Computed values

At the PBEsol ΔSCF on HSE06 geometries level, a Ge atom (bonded to 3 Si at 2.37 to 2.40 Å and 1 Ge at 2.40 Å; 6.1 Å from the defect's centre; 7.4 Å into the Si0.5Ge0.5 from the Si0.5Ge0.5/SiO2 interface at the channel's upper face) at interstitial H (charge -1; 7.2 Å into the Si0.5Ge0.5 from the Si0.5Ge0.5/SiO2 interface at the channel's upper face) in a stack of Si0.5Ge0.5(001) channel strained to Si with HfO2/SiO2 as gate dielectric (remark: atoms' shifts narrowly missed their lab check; one small model of the interface; the alloy is an ordered stand-in) shows a Ge 2p core-level shift relative to the same atom in the defect-free structure of -0.13 eV, an initial-state Ge 2p binding energy shift relative to the same atom in the defect-free structure of -0.13 eV and a core-hole screening contribution to the Ge 2p shift with respect to the same atom in the absence of the defect of 0.00 eV.

According to HSE06 ΔSCF on r2SCAN geometries, the C-Ga pair (CGe–GaGe) in germanium-I (at the measured lattice, charge -1, atom: Ge with 1 C at 2.07 Å and 3 Ge at 2.49 to 2.51 Å, 2.1 Å from the defect) (remark: such values missed their lab check; one k-point can split like atoms by about 0.3 eV) has a ΔEB(Ge 2p) relative to the perfect crystal of 0.14 eV.

At the HSE06 ΔSCF level, a Ge atom (bonded to 3 Ge at 2.55 to 2.64 Å; 0.0 Å from the defect's centre; 0.3 Å into the amorphous GeO2 from the interface) at a Ge dangling bond (backed by three Ge) (charge -1; 0.3 Å into the amorphous GeO2 from the interface) in a stack of GeO2 on Ge(001) (model 2) (remark: atoms' shifts narrowly missed their lab check; one small model of the interface; includes this model's interface dipole) shows a Ge 2p binding energy minus its mean over interior atoms of the germanium without the defect of -0.77 eV.

At the PBEsol ΔSCF on r2SCAN geometries level, the F-F pair (FO–FO) in α-quartz germanium dioxide in P3121 (charge 0, atom: Ge with 2 O at 1.76 to 1.78 Å, 1 F at 1.78 Å and 1 Ge at 2.46 Å, 1.1 Å from the defect) (remark: such values missed their lab check) shows a ΔEB(Ge 2p) relative to the perfect crystal of -0.13 eV.

At the r2SCAN ΔSCF level, the F-Ge pair (FO–GeGa) in monoclinic gallium oxide (charge 0, on the O site with 3 Ga at 1.84 to 1.94 Å and the Ga site with 4 O at 1.84 to 1.87 Å, atom: Ge with 3 O at 1.84 to 1.91 Å and 1 Ga at 2.60 Å, part of the defect) (remark: such values missed their lab check) shows a Ge 2p core-level binding energy shift relative to substitutional Ge on the Ga site in charge state +1 of -1.87 eV, a Ge 2p initial-state CLS vs. Ge_Ga (q = +1) of -1.50 eV and a final-state screening term in ΔEB(Ge 2p) relative to Ge_Ga(q = +1) of -0.37 eV.

According to r2SCAN ΔSCF on HSE06 geometries, a Ge atom (bonded to 2 Si at 2.36 to 2.37 Å and 2 Ge at 2.39 to 2.42 Å; 2.7 Å from the defect's centre; 7.8 Å into the Si0.5Ge0.5 from the interface) at interstitial H (charge -1; 7.9 Å into the Si0.5Ge0.5 from the interface) in a stack of SiO2/Si0.5Ge0.5(001) strained to Si (remark: atoms' shifts narrowly missed their lab check; one small model of the interface; the alloy is an ordered stand-in) has a Ge 2p core-level shift relative to the same atom in the defect-free structure of -0.47 eV.

At the PBEsol ΔSCF on HSE06 geometries level, a Ge atom (bonded to 1 Si at 2.42 Å and 2 Ge at 2.45 to 2.60 Å; 2.0 Å from the defect's centre; 4.9 Å into the Si0.5Ge0.5 from the interface) at a Si vacancy (charge 0; 3.5 Å into the Si0.5Ge0.5 from the interface) in a stack of pseudomorphic Si0.5Ge0.5 on Si(001) (remark: atoms' shifts narrowly missed their lab check; one small model of the interface) shows a ΔEB(Ge 2p) with respect to the mean EB inside the Si0.5Ge0.5 without the defect of -0.16 eV, a Ge 2p ΔBE (initial-state part, ref. mean BE inside Si0.5Ge0.5 without the defect) of 0.09 eV and a core-hole relaxation part of the Ge 2p chemical shift with respect to the mean line inside the defect-free Si0.5Ge0.5 of -0.25 eV.